amorphous InGaZnO4 generated with a cooling rate of 270 K/ps, nearest metal to an H on metal at an O vacancy holding one H (charge +1) by HSE06 on r2SCAN geometries (remark: such values missed their lab check; a learned potential made the glass; some sites include a lasting rearrangement of the glass) -> magnitude of the ⁶⁷Zn quadrupole coupling constant C_Q, averaged over 8 sites where the metal is Zn 16.2 MHz, ⁶⁷Zn C_Q magnitude (min of 8 Zn sites) 11.0 MHz, upper end of the range of ⁶⁷Zn C_Q magnitudes across 8 sites occupied by zinc 26.5 MHz, site-to-site variation in the absolute ⁶⁷Zn quadrupole coupling constant C_Q (1σ, 8 zinc sites) 5.3 MHz, site-averaged magnitude of the ⁷¹Ga NMR quadrupolar coupling C_Q (14 such Ga sites) 17.3 MHz, lower end of the range of unsigned ⁷¹Ga quadrupole couplings C_Q at 14 such gallium sites 4.8 MHz
amorphous gallium zinc oxide with an atomic Ga:Zn ratio of 1:2, metal with a share of the trapped electrons at an O vacancy (charge 0) by r2SCAN meta-GGA (remark: such values missed their lab check; a learned potential made the glass) -> magnitude of the ⁶⁷Zn quadrupole coupling constant C_Q, averaged over 4 sites where the metal is Zn 19.1 MHz, ⁶⁷Zn C_Q magnitude (min of 4 Zn sites) 8.5 MHz, upper end of the range of ⁶⁷Zn C_Q magnitudes across 4 sites occupied by zinc 37.7 MHz, site-to-site variation in the absolute ⁶⁷Zn quadrupole coupling constant C_Q (1σ, 4 zinc sites) 13.8 MHz
amorphous In-Zn oxide (In:Zn = 1:5), metal with a share of the trapped electrons at interstitial H (charge -1; with two electrons trapped on metals) by r2SCAN meta-GGA (remark: such values missed their lab check; a learned potential made the glass; most sites may ionize in a larger cell; some sites include a lasting rearrangement of the glass; most sites are probably less stable than at charge +1) -> magnitude of the ⁶⁷Zn quadrupole coupling constant C_Q, averaged over 10 sites where the metal is Zn 18.0 MHz, ⁶⁷Zn C_Q magnitude (min of 10 Zn sites) 7.5 MHz, upper end of the range of ⁶⁷Zn C_Q magnitudes across 10 sites occupied by zinc 32.3 MHz, site-to-site variation in the absolute ⁶⁷Zn quadrupole coupling constant C_Q (1σ, 10 zinc sites) 8.3 MHz
amorphous multicomponent oxide with In, Ga and Zn cations in a mole ratio of 5:1:3, metal with a share of the trapped electrons at interstitial H (charge -1; with two electrons trapped on metals) by HSE06 on r2SCAN geometries (remark: such values missed their lab check; a learned potential made the glass; most sites may ionize in a larger cell; most sites include a lasting rearrangement of the glass; most sites are probably less stable than at charge +1) -> magnitude of the ⁶⁷Zn quadrupole coupling constant C_Q, averaged over 5 sites where the metal is Zn 21.5 MHz, ⁶⁷Zn C_Q magnitude (min of 5 Zn sites) 18.6 MHz, upper end of the range of ⁶⁷Zn C_Q magnitudes across 5 sites occupied by zinc 23.5 MHz, site-to-site variation in the absolute ⁶⁷Zn quadrupole coupling constant C_Q (1σ, 5 zinc sites) 2.5 MHz
amorphous multicomponent oxide with In, Ga and Zn cations in a mole ratio of 1:1:4, metal with a share of the trapped electrons at interstitial H (charge -1; with two electrons trapped on metals) by HSE06 on r2SCAN geometries (remark: such values missed their lab check; a learned potential made the glass; most sites may ionize in a larger cell; some sites include a lasting rearrangement of the glass; most sites are probably less stable than at charge +1) -> magnitude of the ⁶⁷Zn quadrupole coupling constant C_Q, averaged over 9 sites where the metal is Zn 19.9 MHz, ⁶⁷Zn C_Q magnitude (min of 9 Zn sites) 12.3 MHz, upper end of the range of ⁶⁷Zn C_Q magnitudes across 9 sites occupied by zinc 31.9 MHz, site-to-site variation in the absolute ⁶⁷Zn quadrupole coupling constant C_Q (1σ, 9 zinc sites) 7.0 MHz
amorphous gallium zinc oxide with an atomic Ga:Zn ratio of 1:1, metal atom (of those within 4 Å) whose 1s level changes most at an O vacancy (charge +2) by HSE06 on r2SCAN geometries (remark: such values missed their lab check; a learned potential made the glass; some sites include a lasting rearrangement of the glass) -> magnitude of the ⁶⁷Zn quadrupole coupling constant C_Q, averaged over 6 sites where the metal is Zn 39.3 MHz, ⁶⁷Zn C_Q magnitude (min of 6 Zn sites) 16.2 MHz, upper end of the range of ⁶⁷Zn C_Q magnitudes across 6 sites occupied by zinc 56.4 MHz, site-to-site variation in the absolute ⁶⁷Zn quadrupole coupling constant C_Q (1σ, 6 zinc sites) 17.0 MHz, size of the quadrupole coupling C_Q of ⁶⁷Zn (mean over the 3 sites where it's bonded to 3 O) 54.1 MHz, size of the quadrupole coupling C_Q of ⁶⁷Zn (mean over the 3 sites where it's bonded to 4 O) 24.5 MHz
amorphous multicomponent oxide with In, Ga and Zn cations in a mole ratio of 2:1:2, metal atom (of those within 4 Å) whose 1s level changes most at an O vacancy (charge +2) by LAK on r2SCAN geometries (remark: such values missed their lab check; a learned potential made the glass; some sites include a lasting rearrangement of the glass) -> magnitude of the ⁶⁷Zn quadrupole coupling constant C_Q, averaged over 5 sites where the metal is Zn 20.9 MHz, ⁶⁷Zn C_Q magnitude (min of 5 Zn sites) 17.9 MHz, upper end of the range of ⁶⁷Zn C_Q magnitudes across 5 sites occupied by zinc 26.6 MHz, site-to-site variation in the absolute ⁶⁷Zn quadrupole coupling constant C_Q (1σ, 5 zinc sites) 3.4 MHz
amorphous multicomponent oxide with In, Ga and Zn cations in a mole ratio of 1:3:2, nearest metal to an H on metal at interstitial H (charge -1) by LAK on r2SCAN geometries (remark: such values missed their lab check; a learned potential made the glass; some sites aren't minima in HSE06; some sites include a lasting rearrangement of the glass; most sites probably have a lower form) -> magnitude of the ⁶⁷Zn quadrupole coupling constant C_Q, averaged over 10 sites where the metal is Zn 23.1 MHz, ⁶⁷Zn C_Q magnitude (min of 10 Zn sites) 6.3 MHz, upper end of the range of ⁶⁷Zn C_Q magnitudes across 10 sites occupied by zinc 35.5 MHz, site-to-site variation in the absolute ⁶⁷Zn quadrupole coupling constant C_Q (1σ, 10 zinc sites) 8.2 MHz
amorphous multicomponent oxide with In, Ga and Zn cations in a mole ratio of 5:1:6, metal atom (of those within 4 Å) whose 1s level changes most at an O vacancy (charge +2) by r2SCAN meta-GGA (remark: such values missed their lab check; a learned potential made the glass; some sites include a lasting rearrangement of the glass) -> magnitude of the ⁶⁷Zn quadrupole coupling constant C_Q, averaged over 8 sites where the metal is Zn 31.0 MHz, ⁶⁷Zn C_Q magnitude (min of 8 Zn sites) 15.5 MHz, upper end of the range of ⁶⁷Zn C_Q magnitudes across 8 sites occupied by zinc 51.8 MHz, site-to-site variation in the absolute ⁶⁷Zn quadrupole coupling constant C_Q (1σ, 8 zinc sites) 14.3 MHz
amorphous In-Ga-Zn oxide (In:Ga:Zn = 1:3:6), metal with a share of the trapped electrons at an O vacancy (charge 0) by HSE06 on r2SCAN geometries (remark: such values missed their lab check; a learned potential made the glass; some sites include a lasting rearrangement of the glass) -> magnitude of the ⁶⁷Zn quadrupole coupling constant C_Q, averaged over 8 sites where the metal is Zn 20.0 MHz, ⁶⁷Zn C_Q magnitude (min of 8 Zn sites) 13.5 MHz, upper end of the range of ⁶⁷Zn C_Q magnitudes across 8 sites occupied by zinc 29.0 MHz, site-to-site variation in the absolute ⁶⁷Zn quadrupole coupling constant C_Q (1σ, 8 zinc sites) 5.7 MHz